{"formula": "tetragonal Zr2TaSi2", "sg": "P4/mbm", "xc": "DFT-PBEsol", "formation energy per atom [eV atom⁻¹]": -0.9}
{"formula": "orthorhombic Cr2VO5", "sg": "Cmcm", "xc": "DFT-r2SCAN", "formation energy per atom [eV atom⁻¹]": -2.5}
{"formula": "hexagonal NaY2Se3", "sg": "P63/mmc", "xc": "DFT-r2SCAN", "formation energy per atom [eV atom⁻¹]": -2.0}
{"formula": "orthorhombic Ag4Bi2O5", "sg": "Pnna", "xc": "DFT-HSE06", "formation energy per atom [eV atom⁻¹]": -0.5}
{"formula": "Cs2KCu44Ag6", "sg": "P3", "xc": "DFT-r2SCAN", "formation energy per atom [eV atom⁻¹]": 0.0}
{"formula": "TiFeSi", "sg": "Pnma", "xc": "DFT-r2SCAN", "formation energy per atom [eV atom⁻¹]": -0.7}
{"formula": "triclinic Ta3VSb12O32", "sg": "P1", "xc": "DFT-r2SCAN", "formation energy per atom [eV atom⁻¹]": -1.9}
{"formula": "InNbO3", "sg": "R3m", "xc": "DFT-r2SCAN", "formation energy per atom [eV atom⁻¹]": -2.2}